Simulation summary

| crystal | symmetry | case | measured | functional | remark | specific surface energy [J/m^2] |
|---|---|---|---|---|---|---|
| (110)-oriented TiMg surface | Pm-3m | 11.8 Å film | - | EAM (force field) | - | 0.80 |
| Pt | Fm-3m | (001) surface, 17.6 Å film | Pt (Fm-3m): mean surface energy = 2.28 J/m² (polycrystal) | EAM (force field) | - | 1.65 |
| (001)-oriented NiAl$_2$ surface | Immm | 8.0 Å film | - | PBE | - | 1.54 |
| (110)-oriented TiNbSi$_4$ surface | F222 | 8.3 Å film | - | PBEsol | - | 2.65 |
| (110)-oriented NbVO$_4$ surface | I4$_1$md | 7.0 Å film | - | PBEsol | - | 1.02 |
| InGaAsBi | R3m | (11-20) surface, 6.6 Å film | - | PBE | doubtful: it includes the strain energy of another functional's geometry | 0.40 |
| (100)-oriented ordered AgI$_{0.5}$Br$_{0.5}$ surface | P4/nmm | 8.6 Å film | - | PBE | - | -0.05 |
| (100)-oriented HfTiN surface | Pmn2$_1$ | 7.8 Å film | - | AM05 | doubtful: it includes the strain energy of another functional's geometry | 2.79 |
| (100)-oriented epsilon-Ag$_3$Sn surface | - | 11.9 Å film | - | MACE-MPA-0 (machine-learned potential) | - | 0.58 |
| (100)-oriented Ti$_2$W$_3$ surface | C2/m | 12.9 Å film | - | EAM (force field) | - | 2.69 |
| (100)-oriented BaZnAsF surface | P4/nmm | 8.4 Å film | - | PBEsol | - | 0.61 |
| (10-10)-oriented hcp yttrium surface | - | 12.5 Å film | - | MEAM (force field) | - | 1.59 |
| (110)-oriented MnFeNi$_2$ surface | P4/mmm | 5.6 Å film | - | SevenNet-0 (machine-learned potential) | - | 1.61 |
| (100)-oriented Cd$_2$ZnSSe$_2$ surface | I-4m2 | 4.2 Å film | - | LDA | doubtful: it includes the strain energy of another functional's geometry | 0.41 |
| (010)-oriented LiCa$_4$GaAs$_4$ surface | Cm | 4.2 Å film | - | PBE | - | 0.65 |
| Li2AuGa | F-43m | (110) surface, 4.4 Å film | - | PBEsol | - | 0.81 |
| (11-20)-oriented Y$_3$C$_2$I surface | P-3m1 | 5.6 Å film | - | MACE-MPA-0 (machine-learned potential) | - | 1.24 |
| (10-10)-oriented TaMoN$_2$ surface | P-3m1 | 7.4 Å film | - | LDA | - | 2.56 |
| (010)-oriented ordered WGe$_{0.5}$Si$_{1.5}$ surface | Amm2 | 11.5 Å film | - | PBEsol | doubtful: it includes the strain energy of another functional's geometry | 2.40 |
| GaAlAsSb | P3m1 | (11-20) surface, 8.4 Å film | - | PBEsol | - | 0.49 |
| (11-20)-oriented Ba$_2$PCl surface | R-3m | 4.6 Å film | - | PBE | doubtful: it includes the strain energy of another functional's geometry | 0.46 |
| yttrium monoaluminate (YAlO$_3$) | Pnma | (100) surface, 5.3 Å film | - | revPBE | doubtful: it includes the strain energy of another functional's geometry | 1.13 |
| (11-20)-oriented ordered ZnS$_{0.25}$Se$_{0.5}$Te$_{0.25}$ surface | P3m1 | 8.2 Å film | - | r2SCAN+rVV10 | doubtful: it includes the strain energy of another functional's geometry | 0.40 |
| (110)-oriented WMoN surface | P2/m | 7.4 Å film | - | r2SCAN | - | 2.47 |
| (10-10)-oriented hcp elemental iron surface | P6$_3$/mmc | 17.0 Å film | Fe (Im-3m): mean surface energy = 2.1 J/m² (generally measured just below the melting point) | revPBE | doubtful: it includes the strain energy of another functional's geometry | 3.41 |
| (100)-oriented K$_2$PtH$_4$ surface | I4/mmm | 14.2 Å film | - | BLYP | doubtful: it includes the strain energy of another functional's geometry | 0.19 |
| (11-20)-oriented Y$_4$AgHg$_2$In surface | R-3m | 5.2 Å film | - | r2SCAN | - | 1.02 |
| ScAlN2 | P-6m2 | (11-20) surface, 5.2 Å film | - | PET-MAD-S 1.6 (machine-learned potential) | - | 1.60 |
| (110)-oriented ordered Zn$_{0.5}$Cd$_{0.5}$Te surface | I-42d | 8.9 Å film | - | PBEsol | - | 0.30 |
| (110)-oriented Sc$_2$PtZn surface | Fm-3m | 6.9 Å film | - | PBEsol | - | 1.41 |
| (11-20)-oriented KScO$_2$ surface | R-3m | 6.4 Å film | - | LDA | - | 1.24 |
| MoRu | P-6m2 | (11-20) surface, 6.8 Å film | - | revPBE | doubtful: it includes the strain energy of another functional's geometry | 2.48 |